* Mo1 Re1 S3 Se1 (space group Pm): r²SCAN+D3(BJ) length of lattice vector a 5.530 Å, b lattice parameter 3.183 Å, c lattice constant 6.519 Å, density 6.912 g/cm³, avg. NN distance rNN 2.399 Å, β (conventional cell) 106.8 degrees
* zinc aluminum tin nitride ZnAl6SnN8 (space group Pm): PBE length of lattice vector a 5.167 Å, b lattice parameter 6.373 Å, c lattice constant 5.541 Å
* ZrTiSi2 (space group Pmn21): r2SCAN length of lattice vector a 3.714 Å, b lattice parameter 6.754 Å, c lattice constant 5.173 Å
* scandium copper silicide ScCuSi (space group P-62m): PBEsol length of lattice vector a 6.327 Å, c lattice constant 3.911 Å, density 5.019 g/cm³, avg. NN distance rNN 2.541 Å, shortest interatomic contact 2.450 Å [experiment: a = 6.426, c = 3.922 Å (Fe2P type, X-ray powder diffraction), density = 4.85 g/cm³ (Fe2P type, X-ray density, X-ray powder diffraction)]
* 1T-PtSe2, substitutional S impurity at the Se site, 1-in-18 replacement: PBE+D3(BJ) length of lattice vector a 3.758 Å, c lattice constant 4.831 Å, average distance from the dopant site to its 3 nearest neighbors 2.422 Å, relative variation of the volume per atom -0.569 %
* titanium cobalt nickel silicide TiCoNiSi6 (space group P3m1), substitutional Ga impurity at the Si site (next to 3 Co, 1 Ni and 6 Si), with 16.7% gallium: PBE length of lattice vector a 3.701 Å, c lattice constant 11.11 Å, average distance from the dopant site to its 10 nearest neighbors 2.611 Å, relative variation of the volume per atom 2.793 %
* B2 AlRh (space group Pm-3m), substitutional Mo impurity at the Al site, with 12.5% molybdenum: PBE length of lattice vector a 3.028 Å, average distance from the dopant site to its 8 nearest neighbors 2.653 Å, relative variation of the volume per atom 2.613 %
* zirconium titanium platinum telluride ZrTiPt2Te8 (space group P2/m), substitutional Bi impurity at the Te site (site 2 of 4), with 12.5% bismuth: r²SCAN+D3(BJ) length of lattice vector a 6.900 Å, b lattice parameter 3.969 Å, c lattice constant 12.02 Å, average distance from the dopant site to its 3 nearest neighbors 2.771 Å, relative variation of the volume per atom 0.842 %